Simulation summary

Compound & Case & Method & Remark & Result \\
\hline
HfO2(-111) (monoclinic, clean surface) & C atom (bonded to H and 2 C; one of 4 alike) of intact adsorbed benzotriazole, adsorption density 0.76 nm⁻² & r2SCAN+rVV10 & at best metastable, as a reacted form is lower & d(C–H) 1.08 Å; shortest C–C bond length 1.38 Å; largest bond length d(C–C) 1.40 Å; height h above the top non-H atom of the adsorbate-free slab 2.1 Å \\
hydroxylated α-Al2O3(0001) surface with 15.3 bridging OH groups per nm² & C atom (in a molecule with no bond to the surface; bonded to 3 H and Si; one of 6 alike) of intact adsorbed SiMe3(NHSiMe3), adsorption density 0.73 nm⁻² & r2SCAN+rVV10 & - & d(C–H) 1.09 Å; d(C–Si) 1.87 Å; height h above the top non-H atom of the adsorbate-free slab 3.0 Å \\